* monoclinic gallium(III) oxide, Ti_Ga center, charge 0, spin 1/2, on the Ga site with 6 O at a mean 2.00 Å, about Cs symmetry, nucleus: O with 2 Ga at 1.82 to 1.93 Å and 1 Ti at 2.01 Å, 2.01 Å from the atom with the most spin, mean of 2 alike: r2SCAN on HSE06 geometries quadrupole coupling eQVzz/h of ¹⁷O -3.77 MHz, net spin on the atom (in its Voronoi cell) 0.019 electrons
* gas-phase ligand exchange Sc(N(CH3)2)3 + AlCl3 → Sc(N(CH3)2)2Cl + Al(N(CH3)2)Cl2: collision theory for hard spheres 5 Å across (remark: not checked against measurements; no saddle was found, and the real rate may be far lower; the pair may be trapped as a complex) log10 of an upper bound on the rate constant in cm³ molecule⁻¹ s⁻¹ (100 °C, high-pressure limit) -9.6, log10 of an upper bound on the rate constant in cm³ molecule⁻¹ s⁻¹ (200 °C, high-pressure limit) -9.5, log10 of an upper bound on the rate constant in cm³ molecule⁻¹ s⁻¹ (300 °C, high-pressure limit) -9.5, log10 of an upper bound on the rate constant in cm³ molecule⁻¹ s⁻¹ (400 °C, high-pressure limit) -9.5
* Ta(110) with a terrace F coverage of 3.3 nm⁻², etch step *TaO + *F → TaOF(g) (the Ta is an adatom, and takes F from the terrace), 1.23 nm² surface cell: r2SCAN+rVV10 Ta-F distance at the transition state (a bond that the reaction forms) 2.72 Å, lower bound on the transition state's imaginary frequency 83 cm-1
* H interstitial near where SiO2 meets the (1-100) face of GaN, 0.9 Å into the amorphous SiO2 from interface 2, bonded to 1 O at charge +1, bonded to 1 Si at charge -1, Fermi level at the VBM of GaN, against H2 molecules: r²SCAN (remark: one site in one model; its depth differs with its charge; not checked against measurements) formation energy (charge -1) 3.10 eV
* a-InGaO (In:Ga = 1:1), O atom (neighbours Ga at 1.87 Å (which has 4 O), In at 2.22 Å (6 O), In at 2.23 Å (5 O), In at 2.45 Å (6 O)), non-defective cell, melt-quench realization 5, spectrum broadened by 1 eV, photon energies calibrated using the experimental ZnO peak: LAK with a full core hole on r2SCAN geometries (remark: such values missed their lab check; a learned potential made the glass) onset of the O K-edge absorption (where the cross-section reaches 0.25 Mb) 531.94 eV, centroid of the O K-edge absorption (over 528 to 548 eV) 538.49 eV, peak energy of the O K-edge absorption (1st of 4 peaks) 533.6 eV, peak energy of the O K-edge absorption (2nd of 4 peaks) 535.8 eV, peak energy of the O K-edge absorption (3rd of 4 peaks) 537.7 eV, peak energy of the O K-edge absorption (4th of 4 peaks) 547.4 eV
* LaAlO3 with an amorphous structure, one H2 molecule, at rest in the lowest-energy site of one cell, centered 2.34 Å from the nearest atom of the pristine glass, shortest contact H–O 2.10 Å: r2SCAN+rVV10 (remark: a learned potential made the glass) harmonic wavenumber of the guest with the glass held still (highest mode) 4100 cm-1, harmonic wavenumber of the guest with the glass held still (2nd highest mode) 740 cm-1, harmonic wavenumber of the guest with the glass held still (3rd highest mode) 670 cm-1, harmonic wavenumber of the guest with the glass held still (4th highest mode) 460 cm-1, harmonic wavenumber of the guest with the glass held still (5th highest mode) 440 cm-1, harmonic wavenumber of the guest with the glass held still (6th highest mode) 200 cm-1
* monoclinic hafnia, In_Hf–H_i center, M_tot = 0 μ_B at q = 0, M_tot = 1 μ_B at q = -1: r²SCAN (remark: one charge is never the lowest (negative U); one charge would lose its carrier to a band; such energies were too low in their lab check) vertical photoionization energy (electron release from charge -1) 0.66 eV
* gaseous MnCl3, name: manganese trichloride: binary-encounter-Bethe (BEB) theory on G0W0 levels//ωB97X-D3(BJ) (remark: not checked against measurements) peak total electron-impact ionization cross section 13.1 Å², electron energy at the peak of the ionization cross section 74 eV